[DFT-PBEsol] GdY2Ag3In3 in Amm2: N(E) within ~0.4 eV of E_F = 0.676 states/eV per atom, spin polarization near the Fermi level = -24.70 %, largest on-site spin moment = 6.814 Bohr magnetons, formation energy referenced to the P-62m phases of GdAgIn and YAgIn = 1.002 meV per atom